Crystal  Space group  Functional  Volume per atom [Å³ per atom]
CoCu₃  R-3m, No. 166  DFT (PBEsol)  11.1